{"compound": "additional C atom in a-Ti35Si22N43", "system": "one supercell, rate-limiting saddle of the lowest-barrier percolating path, Si at 1.77 Å and Ti at 1.94 and 1.98 Å nearby, without ZPE", "method": "r2SCAN", "remark": "not checked against measurements; for H in metallic glasses such barriers are mostly above the measured ones; a learned potential made the glass", "permeation activation energy per atom relative to diamond [eV]": 2.97}
{"compound": "additional O atom in a-Zr41Si11N48", "system": "averaged over cells, excluding ZPE", "method": "RPBE on rescaled r²SCAN geometries", "remark": "not checked against measurements; leaves out a cell with no converged saddle; for H in metallic glasses such barriers are mostly above the measured ones; a learned potential made the glass", "Ea per atom for permeation from triplet O2(g) [eV]": -1.89}
{"compound": "additional H atom in a-Ta4N", "system": "single-cell value without ZPE, topmost saddle of the optimal percolation path, neighbors Ta (1.89 Å), Ta (1.90 Å), Ta (1.92 Å)", "method": "RPBE on rescaled r²SCAN geometries", "remark": "not checked against measurements; for H in metallic glasses such barriers are mostly above the measured ones; a learned potential made the glass", "per-atom activation energy of the permeation coefficient with H2 gas as the reference state [eV]": 0.26, "diffusivity activation energy (Ea) [eV]": 0.55}
{"compound": "additional C atom in a-TaC", "system": "averaged over cells, excluding ZPE", "method": "PBEsol on rescaled r²SCAN geometries", "remark": "not checked against measurements; a cell of the glass isn't fully settled; the settled glass's own saddles weren't calculated, which makes the barrier unsure; the chain of hops may not join up in DFT; exchange with the host's own atoms wasn't searched, and may be easier; for H in metallic glasses such barriers are mostly above the measured ones; a learned potential made the glass", "permeation activation energy per atom relative to diamond [eV]": 2.75}
{"compound": "additional S atom in a-TiN", "system": "in one cell, at the highest saddle of the easiest endless path, with nearby atoms N 1.66, Ti 2.29, Ti 2.35, Ti 2.47, Ti 2.82 Å away, without zero-point energy", "method": "PBEsol on rescaled r²SCAN geometries", "remark": "not checked against measurements; one hop may have a higher saddle; for H in metallic glasses such barriers are mostly above the measured ones; a learned potential made the glass", "Ea per atom for permeation from triplet S2(g) [eV]": 1.67}
{"compound": "an extra N atom in amorphous Mo2C", "system": "mean over cells, without zero-point energy", "method": "RPBE on rescaled r²SCAN geometries", "remark": "not checked against measurements; a saddle's energy may be too low, if the glass itself settled; a cell of the glass isn't fully settled; the settled glass's own saddles weren't calculated, which makes the barrier unsure; for H in metallic glasses such barriers are mostly above the measured ones; a learned potential made the glass", "per-atom activation energy of the permeation coefficient with N2 gas as the reference state [eV]": 1.59}
{"compound": "additional S atom in a-TiSi", "system": "single supercell, highest saddle of the minimax percolating path, d(Si) = 2.20 Å, d(Ti) = 2.25, 2.32, 2.33 Å, ZPE-uncorrected", "method": "RPBE on rescaled r²SCAN geometries", "remark": "not checked against measurements; one hop may have a higher saddle; an unconverged hop may be higher; for H in metallic glasses such barriers are mostly above the measured ones; a learned potential made the glass", "Ea per atom for permeation from triplet S2(g) [eV]": 0.78}
{"compound": "additional C atom in a-Ti47N33O20", "system": "single supercell, highest saddle of the minimax percolating path, d(N) = 1.38 Å, d(Ti) = 1.97, 1.98, 2.02 Å, ZPE-uncorrected", "method": "RPBE on rescaled r²SCAN geometries", "remark": "not checked against measurements; an unconverged hop may be higher; for H in metallic glasses such barriers are mostly above the measured ones; a learned potential made the glass", "permeation activation energy per atom relative to diamond [eV]": 2.97}